Computed values

Crystal  Case  Functional  Remark  Molecular E$_{ads}$, negative for exothermic adsorption [eV]
a-SiO$_{2}$ with a surface OH coverage of 4.1 per nm²  (1,3-cyclohexadiene)(p-cymene)ruthenium adsorbed on a full inhibitor layer of bis(dimethylamino)dimethylsilane (bound by SiMe2(NMe2)2 + H* → SiC4H12N* + C2H7N; 2.1 per nm²), surface cell area 1.45 nm²  ωB97M-V//r2SCAN+rVV10  not checked against measurements; one patch of a glass that a learned potential made; the slab has a lower form  -1.08